Relaxed structures from a DFT study of an Al vacancy near the interface of pseudomorphic Al0.25Ga0.75N on GaN(0001)

They can include metastable forms and reference structures, such as a clean host or a free molecule. Learned potentials proposed many of the starting structures, and made any amorphous part.

A periodic cell (Al19Ga140N160, charge +2, net moment 1 μB), relaxed in r2SCAN:
319
Lattice="12.7344 0 0 0 11.0283 0 0 0 25.7721" pbc="T T T"
N 3.196 1.823 0.641
N 0.021 1.823 0.694
N 6.38 1.825 0.71
N 9.568 1.826 0.671
N 1.611 4.574 0.683
N 4.782 4.575 0.689
N 7.971 4.581 0.715
N 11.16 4.581 0.711
N 0.015 7.338 0.666
N 3.195 7.339 0.711
N 6.378 7.336 0.671
N 9.565 7.342 0.716
N 1.607 10.102 0.699
N 4.787 10.095 0.714
N 7.974 10.095 0.721
N 11.155 10.097 0.716
Ga 1.613 0.911 1.342
Ga 4.781 0.91 1.341
Ga 7.978 0.91 1.348
Ga 11.155 0.912 1.345
Ga 0.018 3.662 1.344
Ga 3.196 3.653 1.336
Ga 6.375 3.665 1.349
Ga 9.565 3.659 1.348
Ga 1.6 6.416 1.338
Ga 4.79 6.417 1.34
Ga 7.966 6.424 1.349
Ga 11.161 6.424 1.347
Ga 0.015 9.172 1.343
Ga 6.379 9.169 1.349
Ga 3.194 9.177 1.353
Ga 9.563 9.177 1.363
N 1.602 0.913 3.289
N 4.779 0.913 3.29
N 7.968 0.913 3.296
N 11.151 0.913 3.293
N 0.01 3.667 3.292
N 3.19 3.664 3.286
N 6.372 3.669 3.296
N 9.559 3.667 3.296
N 1.597 6.422 3.288
N 4.783 6.423 3.29
N 7.964 6.427 3.297
N 11.152 6.426 3.295
N 0.009 9.181 3.292
N 3.189 9.182 3.298
N 6.373 9.18 3.297
N 9.559 9.183 3.307
Ga 0.009 1.831 3.935
Ga 3.19 1.831 3.938
Ga 6.373 1.831 3.933
Ga 9.559 1.831 3.939
Ga 1.6 4.586 3.933
Ga 4.78 4.587 3.933
Ga 7.965 4.588 3.934
Ga 11.151 4.587 3.933
Ga 0.008 7.344 3.936
Ga 3.19 7.342 3.931
Ga 6.372 7.343 3.938
Ga 9.558 7.343 3.938
Ga 1.598 10.103 3.935
Ga 4.781 10.103 3.934
Ga 7.964 10.103 3.937
Ga 11.152 10.103 3.937
N 0.002 1.835 5.889
N 3.184 1.835 5.89
N 6.367 1.835 5.887
N 9.553 1.835 5.891
N 1.593 4.592 5.887
N 4.775 4.592 5.887
N 7.96 4.592 5.887
N 11.145 4.592 5.887
N 6.367 7.35 5.89
N 9.552 7.349 5.89
N 0.002 7.351 5.889
N 3.185 7.35 5.885
N 1.593 10.108 5.889
N 4.776 10.108 5.888
N 7.959 10.107 5.889
N 11.145 10.108 5.891
Ga 1.592 0.917 6.527
Ga 4.776 0.917 6.525
Ga 7.958 0.917 6.523
Ga 11.144 0.918 6.526
Ga 0.001 3.674 6.524
Ga 3.185 3.674 6.525
Ga 6.367 3.674 6.522
Ga 9.551 3.675 6.522
Ga 1.593 6.431 6.521
Ga 4.775 6.431 6.522
Ga 7.959 6.43 6.524
Ga 11.143 6.431 6.522
Ga 0.002 9.189 6.525
Ga 3.184 9.188 6.524
Ga 6.367 9.188 6.523
Ga 9.55 9.188 6.524
N 1.586 0.922 8.487
N 4.769 0.923 8.483
N 7.952 0.922 8.48
N 11.137 0.923 8.485
N 3.179 3.678 8.483
N 6.362 3.679 8.481
N 9.544 3.679 8.48
N 12.729 3.678 8.485
N 1.588 6.437 8.478
N 4.771 6.437 8.479
N 7.953 6.436 8.48
N 11.137 6.437 8.478
N 3.178 9.194 8.485
N 6.362 9.194 8.48
N 9.544 9.194 8.484
N 12.731 9.195 8.484
Ga 3.179 1.841 9.113
Ga 6.362 1.841 9.111
Ga 9.541 1.842 9.109
Ga 12.729 1.84 9.115
Ga 1.588 4.601 9.107
Ga 4.772 4.6 9.11
Ga 7.953 4.599 9.112
Ga 11.133 4.6 9.108
Ga 3.179 7.354 9.11
Ga 6.362 7.357 9.11
Ga 9.544 7.354 9.111
Ga 12.729 7.354 9.106
Ga 1.587 10.114 9.117
Ga 4.772 10.113 9.112
Ga 7.951 10.114 9.114
Ga 11.136 10.113 9.11
N 3.172 1.846 11.081
N 6.355 1.843 11.073
N 9.533 1.846 11.071
N 12.723 1.842 11.088
N 1.583 4.608 11.069
N 4.767 4.606 11.072
N 7.948 4.604 11.074
N 11.125 4.606 11.07
N 3.175 7.359 11.072
N 6.358 7.364 11.069
N 9.538 7.358 11.072
N 12.723 7.36 11.065
N 1.581 10.12 11.09
N 4.769 10.12 11.075
N 7.943 10.122 11.079
N 11.131 10.118 11.074
Ga 1.584 0.931 11.705
Ga 4.769 0.927 11.701
Ga 7.942 0.93 11.711
Ga 11.117 0.926 11.694
Ga 3.175 3.693 11.694
Ga 6.357 3.681 11.697
Ga 9.535 3.684 11.703
Ga 12.72 3.695 11.678
Ga 1.581 6.447 11.698
Ga 4.77 6.444 11.701
Ga 7.945 6.442 11.703
Ga 11.13 6.444 11.699
Ga 3.183 9.196 11.691
Ga 6.356 9.198 11.71
Ga 9.534 9.197 11.691
Ga 12.717 9.193 11.692
N 12.713 3.701 13.637
N 9.53 9.204 13.648
N 4.731 0.949 13.673
N 11.077 0.946 13.671
N 1.606 0.954 13.724
N 7.959 0.952 13.686
N 3.171 3.668 13.659
N 6.352 3.677 13.654
N 9.531 3.652 13.672
N 1.547 6.47 13.664
N 4.796 6.467 13.665
N 7.911 6.463 13.67
N 11.155 6.467 13.668
N 3.184 9.201 13.657
N 6.346 9.175 13.683
N 12.712 9.164 13.668
Al 3.201 1.883 14.235
Ga 12.675 1.875 14.217
Ga 1.579 10.082 14.228
Ga 6.338 1.848 14.307
Al 9.514 1.855 14.269
Ga 1.578 4.617 14.268
Ga 4.769 4.616 14.278
Ga 7.938 4.608 14.28
Ga 11.115 4.615 14.27
Ga 3.176 7.354 14.277
Al 6.353 7.369 14.268
Ga 9.53 7.365 14.275
Al 12.717 7.358 14.261
Ga 4.766 10.135 14.301
Ga 7.941 10.123 14.285
Ga 11.117 10.117 14.271
N 3.17 1.888 16.167
N 9.511 1.851 16.175
N 12.69 1.895 16.242
N 1.529 4.601 16.216
N 4.802 4.598 16.223
N 7.906 4.587 16.244
N 11.148 4.593 16.236
N 3.171 7.403 16.239
N 6.355 7.379 16.165
N 9.533 7.405 16.238
N 12.719 7.375 16.163
N 11.095 10.106 16.243
N 6.299 1.871 16.299
N 1.609 10.1 16.256
N 4.723 10.138 16.289
N 7.973 10.111 16.25
Ga 1.573 0.95 16.413
Ga 11.088 0.928 16.819
Al 6.341 3.693 16.847
Ga 9.525 3.689 16.838
Al 12.718 3.715 16.811
Ga 4.778 6.446 16.839
Ga 1.572 6.45 16.838
Ga 7.936 6.45 16.835
Ga 11.127 6.455 16.823
Al 3.186 9.191 16.834
Ga 6.356 9.2 16.846
Al 9.528 9.202 16.837
Ga 12.705 9.192 16.827
Ga 7.918 0.934 16.854
Ga 4.68 0.961 16.926
Ga 3.165 3.737 16.889
N 6.361 3.686 18.739
N 12.717 3.712 18.709
N 3.179 3.848 18.748
N 3.205 9.171 18.729
N 9.548 9.213 18.735
N 11.07 0.945 18.79
N 7.92 0.952 18.819
N 9.539 3.647 18.802
N 1.527 6.499 18.794
N 4.842 6.494 18.791
N 7.929 6.464 18.797
N 11.159 6.48 18.787
N 6.372 9.174 18.809
N 12.729 9.19 18.799
N 4.576 0.961 19.03
Al 9.474 1.855 19.409
Ga 1.614 4.607 19.384
Ga 4.763 4.607 19.379
Ga 7.939 4.609 19.411
Ga 11.103 4.647 19.405
Ga 3.201 7.289 19.4
Al 12.712 7.343 19.409
Al 6.382 7.363 19.411
Ga 9.535 7.377 19.411
Ga 7.959 10.12 19.425
Ga 11.118 10.113 19.428
Ga 6.324 1.902 19.474
Ga 12.426 2.047 19.496
Ga 1.639 9.819 19.508
Ga 4.779 10.041 19.468
N 3.298 1.272 19.664
N 3.314 1.648 21.051
N 9.579 1.829 21.289
N 0.036 1.859 21.335
N 1.575 4.551 21.342
N 4.845 4.562 21.344
N 0.009 7.34 21.291
N 6.391 7.332 21.297
N 6.41 1.868 21.403
N 7.947 4.566 21.365
N 11.195 4.563 21.353
N 3.197 7.365 21.355
N 9.565 7.382 21.364
N 1.642 10.046 21.373
N 4.776 10.029 21.396
N 8.011 10.081 21.375
N 11.124 10.08 21.369
Ga 1.643 0.887 21.909
Ga 3.225 3.655 21.851
Ga 4.871 0.85 21.99
Ga 8.002 0.907 21.997
Ga 11.135 0.895 21.999
Al 0.026 3.689 21.981
Al 6.393 3.674 21.989
Ga 9.565 3.662 21.982
Ga 1.601 6.417 21.972
Ga 4.805 6.417 21.974
Ga 7.971 6.421 21.983
Ga 11.156 6.427 21.983
Al 3.225 9.142 22.01
Ga 6.41 9.141 22.001
Al 9.56 9.174 21.987
Ga 12.72 9.15 22.005
N 3.204 3.584 23.829
N 1.659 0.926 23.853
N 4.762 0.915 23.913
N 8.019 0.923 23.938
N 11.132 0.925 23.927
N 9.57 3.622 23.926
N 0.014 3.656 23.851
N 6.39 3.662 23.868
N 1.573 6.429 23.917
N 4.824 6.433 23.921
N 7.942 6.438 23.93
N 11.194 6.438 23.926
N 0.017 9.134 23.933
N 6.39 9.129 23.942
N 3.2 9.166 23.876
N 9.57 9.176 23.869
Ga 0.029 1.827 24.525
Al 3.207 1.817 24.522
Ga 6.392 1.832 24.542
Ga 1.618 4.561 24.506
Ga 4.789 4.565 24.512
Ga 7.974 4.581 24.546
Ga 11.162 4.579 24.542
Ga 3.199 7.328 24.545
Ga 9.566 7.342 24.547
Ga 1.616 10.093 24.531
Ga 4.793 10.081 24.549
Al 9.57 1.829 24.556
Al 0.018 7.329 24.551
Al 6.383 7.329 24.554
Ga 7.983 10.09 24.554
Ga 11.152 10.089 24.552

A periodic cell (Al19Ga140N160, charge +1, net moment 2 μB), relaxed in r2SCAN:
319
Lattice="12.7344 0 0 0 11.0283 0 0 0 25.7721" pbc="T T T"
N -0.001 1.839 0.718
N 3.183 1.837 0.663
N 6.368 1.839 0.72
N 9.551 1.838 0.673
N 1.59 4.594 0.719
N 4.777 4.594 0.719
N 7.957 4.594 0.718
N 11.143 4.594 0.718
N -0.001 7.351 0.672
N 3.183 7.353 0.719
N 6.367 7.351 0.673
N 9.55 7.354 0.716
N 1.593 10.107 0.718
N 4.774 10.107 0.719
N 7.96 10.108 0.717
N 11.14 10.108 0.717
Ga 1.598 0.922 1.345
Ga 4.769 0.922 1.345
Ga 7.965 0.92 1.348
Ga 11.136 0.92 1.348
Ga 3.183 3.668 1.345
Ga 9.55 3.669 1.348
Ga 1.585 6.436 1.349
Ga 4.781 6.437 1.349
Ga 7.954 6.436 1.347
Ga 11.146 6.436 1.347
Ga 6.368 9.183 1.348
Ga 12.732 9.183 1.348
Ga 6.368 3.676 1.36
Ga 12.733 3.676 1.359
Ga 3.183 9.189 1.36
Ga 9.55 9.189 1.358
N 1.593 0.92 3.296
N 4.772 0.92 3.297
N 7.96 0.919 3.299
N 11.14 0.919 3.298
N -0.001 3.675 3.305
N 3.183 3.673 3.296
N 6.366 3.675 3.306
N 9.55 3.673 3.299
N 1.589 6.433 3.299
N 4.776 6.433 3.299
N 7.956 6.434 3.298
N 11.144 6.434 3.298
N -0.001 9.188 3.298
N 3.183 9.19 3.306
N 6.367 9.188 3.299
N 9.55 9.19 3.305
Ga 0 1.836 3.937
Ga 3.183 1.837 3.941
Ga 6.366 1.836 3.937
Ga 9.55 1.837 3.941
Ga 1.592 4.595 3.937
Ga 4.774 4.595 3.937
Ga 7.959 4.595 3.938
Ga 11.141 4.595 3.937
Ga -0.001 7.352 3.941
Ga 3.183 7.35 3.938
Ga 6.367 7.351 3.941
Ga 9.55 7.351 3.937
Ga 1.59 10.109 3.937
Ga 4.776 10.109 3.937
Ga 7.958 10.109 3.938
Ga 11.143 10.109 3.938
N 0 1.837 5.89
N 3.183 1.837 5.892
N 6.366 1.837 5.89
N 9.55 1.837 5.892
N 1.592 4.594 5.89
N 4.774 4.594 5.89
N 7.958 4.595 5.89
N 11.142 4.595 5.89
N -0.001 7.352 5.892
N 3.183 7.351 5.89
N 6.367 7.352 5.892
N 9.55 7.351 5.89
N 1.591 10.109 5.89
N 4.775 10.109 5.89
N 7.958 10.109 5.89
N 11.142 10.109 5.89
Ga 1.591 0.918 6.527
Ga 4.775 0.918 6.527
Ga 7.958 0.918 6.526
Ga 11.142 0.918 6.526
Ga -0.001 3.675 6.526
Ga 3.183 3.676 6.527
Ga 6.366 3.675 6.526
Ga 9.55 3.676 6.526
Ga 1.591 6.432 6.526
Ga 4.774 6.432 6.526
Ga 7.959 6.433 6.526
Ga 11.141 6.433 6.526
Ga -0.001 9.19 6.526
Ga 3.183 9.19 6.526
Ga 6.366 9.19 6.526
Ga 9.55 9.19 6.526
N 1.591 0.918 8.481
N 4.774 0.918 8.481
N 7.957 0.918 8.48
N 11.142 0.918 8.48
N -0.001 3.676 8.483
N 3.183 3.676 8.481
N 6.366 3.676 8.483
N 9.55 3.676 8.479
N 1.591 6.432 8.48
N 4.774 6.432 8.48
N 7.958 6.433 8.48
N 11.141 6.433 8.479
N -0.001 9.19 8.48
N 3.182 9.19 8.483
N 6.366 9.19 8.48
N 9.55 9.19 8.482
Ga 3.183 1.837 9.113
Ga 6.366 1.836 9.114
Ga 9.55 1.838 9.111
Ga 12.733 1.836 9.114
Ga 1.592 4.595 9.114
Ga 4.773 4.595 9.114
Ga 7.96 4.596 9.113
Ga 11.14 4.596 9.113
Ga 3.183 7.35 9.112
Ga 6.367 7.352 9.111
Ga 9.55 7.351 9.114
Ga 12.733 7.352 9.111
Ga 1.589 10.109 9.114
Ga 4.776 10.109 9.114
Ga 7.957 10.109 9.114
Ga 11.142 10.109 9.114
N 3.182 1.838 11.07
N 6.366 1.835 11.073
N 9.55 1.838 11.066
N 12.733 1.835 11.072
N 1.593 4.596 11.072
N 4.772 4.596 11.073
N 7.961 4.597 11.07
N 11.138 4.597 11.07
N 3.183 7.349 11.07
N 9.55 7.35 11.072
N 6.367 7.352 11.066
N 12.732 7.351 11.066
N 1.588 10.11 11.073
N 4.777 10.11 11.073
N 7.956 10.11 11.071
N 11.143 10.11 11.071
Ga 1.591 0.919 11.704
Ga 4.773 0.919 11.704
Ga 7.961 0.919 11.703
Ga 11.138 0.919 11.703
Ga 3.182 3.675 11.704
Ga 6.368 3.677 11.69
Ga 9.549 3.674 11.705
Ga 12.731 3.677 11.69
Ga 1.589 6.435 11.703
Ga 4.776 6.435 11.703
Ga 7.957 6.434 11.705
Ga 11.142 6.434 11.705
Ga 3.182 9.188 11.69
Ga 6.368 9.188 11.704
Ga 9.549 9.19 11.695
Ga 12.731 9.187 11.703
N 6.369 3.677 13.64
N 12.729 3.678 13.64
N 3.182 9.186 13.641
N 9.549 9.19 13.646
N 1.621 0.936 13.673
N 4.743 0.936 13.674
N 7.99 0.936 13.667
N 11.108 0.935 13.666
N 3.182 3.641 13.673
N 9.549 3.64 13.668
N 1.559 6.453 13.666
N 4.806 6.453 13.666
N 7.928 6.451 13.669
N 11.171 6.451 13.668
N 6.368 9.154 13.667
N 12.73 9.153 13.666
Al 3.181 1.838 14.256
Ga 6.372 1.841 14.269
Al 9.549 1.839 14.266
Ga 12.726 1.841 14.268
Ga 1.584 4.598 14.268
Ga 4.781 4.599 14.268
Ga 7.96 4.596 14.279
Ga 11.139 4.596 14.278
Ga 3.182 7.35 14.278
Al 6.368 7.352 14.266
Ga 9.55 7.353 14.28
Al 12.731 7.351 14.265
Ga 1.589 10.101 14.268
Ga 4.775 10.102 14.269
Ga 7.959 10.109 14.279
Ga 11.14 10.109 14.279
N 3.182 1.838 16.178
N 9.549 1.84 16.164
N 6.37 1.879 16.231
N 12.728 1.879 16.229
N 1.552 4.578 16.229
N 4.813 4.579 16.229
N 7.928 4.578 16.241
N 11.171 4.578 16.24
N 3.183 7.383 16.242
N 6.368 7.352 16.164
N 9.55 7.39 16.241
N 12.731 7.351 16.163
N 1.623 10.082 16.229
N 4.741 10.084 16.231
N 7.988 10.093 16.241
N 11.111 10.093 16.241
Ga 1.59 0.917 16.793
Ga 4.771 0.92 16.796
Ga 7.966 0.923 16.836
Ga 11.132 0.923 16.835
Ga 3.183 3.676 16.793
Al 6.37 3.679 16.832
Ga 9.549 3.67 16.839
Al 12.729 3.678 16.832
Ga 1.581 6.437 16.836
Ga 4.784 6.438 16.836
Ga 7.955 6.438 16.839
Ga 11.144 6.437 16.839
Al 3.182 9.185 16.832
Ga 6.368 9.182 16.836
Al 9.549 9.191 16.837
Ga 12.73 9.18 16.835
N 1.371 0.789 18.715
N 4.981 0.798 18.722
N 6.375 3.681 18.733
N 12.724 3.68 18.732
N 3.184 3.931 18.716
N 3.182 9.18 18.733
N 9.549 9.191 18.733
N 8.004 0.937 18.799
N 11.093 0.936 18.798
N 9.549 3.638 18.801
N 11.168 6.45 18.801
N 1.548 6.465 18.8
N 4.819 6.469 18.8
N 7.93 6.452 18.801
N 6.379 9.143 18.799
N 12.718 9.137 18.798
Al 9.549 1.845 19.411
Ga 6.416 1.877 19.435
Ga 12.682 1.876 19.434
Ga 1.529 4.618 19.434
Ga 4.836 4.623 19.433
Ga 7.966 4.6 19.412
Ga 11.133 4.599 19.412
Ga 3.183 7.345 19.411
Al 12.717 7.347 19.411
Al 6.383 7.351 19.411
Ga 9.55 7.362 19.409
Ga 1.593 10.04 19.432
Ga 4.767 10.044 19.435
Ga 7.969 10.107 19.41
Ga 11.13 10.105 19.409
N 9.55 1.84 21.298
N 12.729 7.35 21.298
N 6.372 7.351 21.298
N 6.377 1.88 21.375
N 12.724 1.88 21.374
N 1.549 4.581 21.374
N 4.818 4.583 21.374
N 7.926 4.575 21.368
N 11.174 4.575 21.368
N 3.183 7.388 21.368
N 9.55 7.39 21.367
N 1.622 10.076 21.373
N 4.744 10.077 21.375
N 7.992 10.091 21.367
N 11.108 10.091 21.366
N 3.186 1.835 21.56
Ga 1.55 0.893 21.982
Ga 4.818 0.893 21.987
Ga 7.977 0.919 21.985
Ga 11.124 0.918 21.984
Ga 3.184 3.723 21.982
Al 6.373 3.679 21.992
Ga 9.55 3.669 21.982
Al 12.727 3.679 21.992
Ga 1.579 6.448 21.985
Ga 4.787 6.449 21.985
Ga 7.957 6.435 21.981
Ga 11.144 6.435 21.981
Al 3.183 9.184 21.991
Ga 6.38 9.174 21.984
Al 9.55 9.188 21.977
Ga 12.72 9.173 21.984
N 1.618 0.933 23.936
N 4.75 0.932 23.94
N 7.996 0.938 23.933
N 11.106 0.938 23.933
N 3.183 3.645 23.937
N 9.55 3.635 23.933
N 6.368 3.676 23.875
N 12.732 3.676 23.875
N 1.555 6.454 23.933
N 4.811 6.455 23.933
N 7.925 6.452 23.932
N 11.176 6.452 23.932
N 6.369 9.148 23.933
N 12.732 9.148 23.932
N 3.183 9.188 23.874
N 9.55 9.19 23.867
Al 3.184 1.837 24.539
Ga 6.375 1.844 24.548
Ga 12.727 1.844 24.547
Ga 1.581 4.597 24.547
Ga 4.785 4.597 24.547
Ga 7.958 4.594 24.545
Ga 11.143 4.594 24.544
Ga 3.183 7.354 24.546
Ga 9.55 7.357 24.541
Ga 1.593 10.098 24.547
Ga 4.774 10.097 24.548
Ga 7.965 10.105 24.543
Ga 11.136 10.105 24.543
Al 9.551 1.839 24.552
Al 6.37 7.351 24.552
Al 12.731 7.351 24.552

A periodic cell (Al19Ga140N160, charge -1), relaxed in r2SCAN:
319
Lattice="12.7344 0 0 0 11.0283 0 0 0 25.7721" pbc="T T T"
N 3.182 1.836 0.648
N 6.368 1.84 0.717
N 9.549 1.837 0.672
N 12.73 1.84 0.718
N 1.587 4.594 0.716
N 4.778 4.594 0.715
N 7.957 4.594 0.718
N 11.142 4.594 0.718
N 3.182 7.351 0.715
N 6.367 7.351 0.671
N 9.549 7.354 0.717
N 12.732 7.351 0.671
N 1.591 10.104 0.716
N 4.773 10.104 0.716
N 7.96 10.107 0.716
N 11.139 10.107 0.716
Ga 1.599 0.922 1.324
Ga 4.765 0.922 1.324
Ga 7.962 0.921 1.337
Ga 11.136 0.921 1.337
Ga 3.182 3.664 1.324
Ga 6.366 3.675 1.347
Ga 9.549 3.669 1.337
Ga 12.733 3.675 1.347
Ga 1.585 6.434 1.335
Ga 4.779 6.434 1.335
Ga 7.953 6.435 1.337
Ga 11.146 6.435 1.337
Ga 3.182 9.188 1.346
Ga 6.366 9.183 1.336
Ga 9.549 9.19 1.349
Ga 12.732 9.183 1.336
N 1.593 0.919 3.288
N 4.771 0.919 3.288
N 7.96 0.919 3.295
N 11.139 0.919 3.295
N 3.182 3.672 3.288
N 6.366 3.675 3.302
N 9.549 3.673 3.296
N 12.733 3.675 3.302
N 1.588 6.434 3.294
N 4.776 6.434 3.294
N 7.956 6.433 3.295
N 11.143 6.433 3.295
N 3.182 9.189 3.301
N 6.366 9.187 3.295
N 9.549 9.189 3.303
N 12.732 9.187 3.295
Ga 0 1.836 3.926
Ga 3.182 1.837 3.928
Ga 6.364 1.836 3.926
Ga 9.549 1.837 3.934
Ga 1.593 4.594 3.926
Ga 4.772 4.594 3.926
Ga 7.958 4.595 3.93
Ga 11.141 4.595 3.93
Ga -0.001 7.351 3.933
Ga 3.182 7.351 3.928
Ga 6.365 7.351 3.933
Ga 9.549 7.35 3.93
Ga 1.59 10.11 3.926
Ga 4.775 10.11 3.926
Ga 7.957 10.109 3.93
Ga 11.142 10.109 3.93
N -0.001 1.837 5.884
N 3.183 1.837 5.884
N 6.366 1.837 5.884
N 9.55 1.838 5.888
N 1.591 4.595 5.883
N 4.774 4.595 5.883
N 7.958 4.595 5.886
N 11.141 4.595 5.886
N -0.001 7.352 5.887
N 3.183 7.351 5.885
N 6.366 7.352 5.887
N 9.55 7.351 5.886
N 1.59 10.109 5.883
N 4.775 10.109 5.883
N 7.958 10.109 5.886
N 11.142 10.109 5.886
Ga 1.591 0.918 6.521
Ga 4.774 0.918 6.521
Ga 7.957 0.918 6.523
Ga 11.142 0.918 6.523
Ga -0.001 3.675 6.521
Ga 3.182 3.676 6.521
Ga 6.365 3.675 6.521
Ga 9.55 3.676 6.523
Ga 1.591 6.432 6.522
Ga 4.774 6.432 6.522
Ga 7.958 6.433 6.523
Ga 11.141 6.433 6.524
Ga -0.001 9.19 6.523
Ga 3.182 9.19 6.521
Ga 6.365 9.19 6.522
Ga 9.55 9.19 6.524
N 1.591 0.919 8.474
N 4.774 0.919 8.474
N 7.958 0.919 8.476
N 11.142 0.919 8.476
N -0.001 3.676 8.477
N 3.182 3.676 8.474
N 6.366 3.676 8.477
N 9.55 3.676 8.476
N 1.591 6.433 8.475
N 4.774 6.433 8.475
N 7.958 6.433 8.476
N 11.141 6.433 8.476
N -0.001 9.19 8.476
N 3.182 9.19 8.476
N 6.366 9.19 8.475
N 9.55 9.19 8.479
Ga -0.001 1.836 9.116
Ga 3.183 1.838 9.113
Ga 6.366 1.836 9.116
Ga 9.55 1.838 9.114
Ga 1.592 4.596 9.116
Ga 4.773 4.596 9.116
Ga 7.959 4.596 9.116
Ga 11.14 4.596 9.116
Ga -0.001 7.352 9.115
Ga 3.183 7.351 9.115
Ga 6.366 7.352 9.114
Ga 9.55 7.351 9.118
Ga 1.59 10.11 9.116
Ga 4.775 10.11 9.116
Ga 7.957 10.11 9.117
Ga 11.143 10.11 9.117
N -0.001 1.835 11.067
N 3.183 1.838 11.061
N 6.366 1.835 11.067
N 9.55 1.839 11.063
N 1.594 4.597 11.067
N 4.772 4.597 11.067
N 7.961 4.598 11.068
N 11.139 4.598 11.068
N 3.183 7.349 11.066
N -0.001 7.353 11.064
N 6.367 7.353 11.063
N 9.55 7.351 11.071
N 1.588 10.111 11.068
N 4.777 10.111 11.068
N 7.956 10.111 11.069
N 11.144 10.111 11.069
Ga 1.593 0.92 11.714
Ga 4.772 0.92 11.714
Ga 7.96 0.92 11.714
Ga 11.14 0.92 11.714
Ga 3.183 3.674 11.713
Ga 6.367 3.677 11.699
Ga 9.55 3.675 11.714
Ga 12.733 3.677 11.7
Ga 1.59 6.435 11.713
Ga 4.775 6.435 11.713
Ga 7.956 6.435 11.715
Ga 11.143 6.435 11.715
Ga -0.001 9.189 11.714
Ga 3.182 9.189 11.701
Ga 6.366 9.189 11.714
Ga 9.55 9.191 11.705
N 6.369 3.678 13.637
N 12.731 3.678 13.638
N 3.182 9.188 13.64
N 9.55 9.192 13.648
N 1.623 0.937 13.666
N 4.743 0.938 13.666
N 7.99 0.937 13.667
N 11.11 0.937 13.667
N 3.183 3.64 13.666
N 9.55 3.641 13.668
N 1.56 6.453 13.666
N 4.806 6.453 13.666
N 7.927 6.452 13.67
N 11.172 6.452 13.67
N 6.367 9.155 13.668
N 12.732 9.155 13.668
Ga 0 1.841 14.291
Al 3.183 1.838 14.283
Ga 6.366 1.841 14.291
Al 9.55 1.839 14.28
Ga 1.589 4.595 14.291
Ga 4.777 4.595 14.29
Ga 7.957 4.595 14.293
Ga 11.143 4.595 14.293
Al 0.001 7.353 14.281
Ga 3.183 7.352 14.296
Al 6.365 7.353 14.281
Ga 9.55 7.354 14.294
Ga 1.593 10.109 14.293
Ga 4.772 10.109 14.293
Ga 7.957 10.111 14.296
Ga 11.143 10.111 14.296
N 3.184 1.838 16.172
N 9.551 1.84 16.168
N 6.372 1.882 16.231
N 12.73 1.881 16.232
N 1.551 4.577 16.23
N 4.816 4.578 16.23
N 7.931 4.581 16.244
N 11.171 4.58 16.244
N 3.183 7.382 16.247
N 6.367 7.354 16.169
N 9.55 7.393 16.246
N 12.733 7.353 16.169
N 1.625 10.085 16.235
N 4.739 10.085 16.234
N 7.987 10.095 16.247
N 11.112 10.095 16.247
Al 0.001 3.676 16.848
Al 6.366 3.677 16.847
Ga 1.606 0.928 16.879
Ga 4.762 0.928 16.877
Ga 7.959 0.93 16.858
Ga 11.142 0.929 16.858
Ga 3.184 3.663 16.874
Ga 9.55 3.669 16.854
Ga 1.584 6.428 16.86
Ga 4.782 6.429 16.86
Ga 7.951 6.44 16.854
Ga 11.149 6.439 16.854
Ga 0.005 9.186 16.861
Al 3.182 9.188 16.85
Ga 6.359 9.188 16.86
Al 9.55 9.196 16.851
N 4.952 0.823 18.75
N 6.378 3.683 18.739
N 12.723 3.681 18.739
N 3.185 3.87 18.741
N 3.18 9.181 18.741
N 9.549 9.192 18.741
N 1.415 0.821 18.751
N 8.018 0.943 18.809
N 11.084 0.941 18.81
N 9.55 3.643 18.81
N 7.933 6.45 18.81
N 11.166 6.448 18.81
N 1.54 6.47 18.811
N 4.825 6.473 18.811
N 6.382 9.135 18.811
N 12.709 9.129 18.812
Al 9.551 1.849 19.421
Ga 0.004 1.854 19.423
Ga 6.365 1.854 19.421
Ga 1.584 4.584 19.416
Ga 4.782 4.586 19.416
Ga 7.954 4.592 19.415
Ga 11.147 4.591 19.415
Ga 3.181 7.35 19.407
Al 6.377 7.35 19.418
Al 12.721 7.348 19.417
Ga 9.55 7.362 19.413
Ga 1.595 10.101 19.419
Ga 4.761 10.103 19.42
Ga 7.959 10.114 19.409
Ga 11.138 10.113 19.41
N 9.55 1.841 21.31
N 6.373 7.349 21.308
N 12.726 7.348 21.308
N 6.378 1.879 21.379
N 12.721 1.879 21.381
N 1.548 4.581 21.377
N 4.816 4.582 21.377
N 7.927 4.576 21.377
N 11.172 4.576 21.377
N 3.182 7.386 21.373
N 9.55 7.391 21.375
N 1.617 10.074 21.379
N 4.744 10.074 21.378
N 7.992 10.092 21.372
N 11.106 10.091 21.373
N 3.181 1.829 21.525
Ga 1.592 0.916 21.948
Ga 4.771 0.917 21.946
Ga 3.182 3.667 21.941
Ga 7.965 0.924 21.974
Ga 11.134 0.923 21.975
Al 0 3.674 21.978
Al 6.364 3.675 21.977
Ga 9.55 3.669 21.978
Ga 1.583 6.435 21.971
Ga 4.781 6.436 21.971
Ga 7.953 6.435 21.976
Ga 11.146 6.434 21.976
Al 3.181 9.187 21.974
Ga 6.367 9.181 21.973
Al 9.549 9.192 21.973
Ga 12.729 9.18 21.973
N 1.606 0.926 23.943
N 4.758 0.926 23.942
N 7.997 0.937 23.936
N 11.102 0.937 23.937
N 9.549 3.635 23.938
N 3.182 3.653 23.938
N 6.368 3.676 23.874
N 12.73 3.676 23.875
N 1.553 6.456 23.934
N 4.811 6.456 23.934
N 7.925 6.451 23.937
N 11.174 6.451 23.937
N 6.37 9.145 23.935
N 12.727 9.145 23.935
N 3.182 9.187 23.872
N 9.549 9.188 23.87
Al 3.182 1.835 24.494
Ga 6.368 1.839 24.53
Al 9.549 1.836 24.543
Ga 12.73 1.839 24.531
Ga 1.588 4.594 24.528
Ga 4.777 4.594 24.528
Ga 7.954 4.591 24.533
Ga 11.145 4.591 24.534
Ga 3.182 7.354 24.529
Al 6.367 7.351 24.541
Ga 9.549 7.356 24.532
Al 12.731 7.35 24.541
Ga 1.59 10.103 24.529
Ga 4.773 10.103 24.529
Ga 7.961 10.106 24.531
Ga 11.137 10.106 24.531
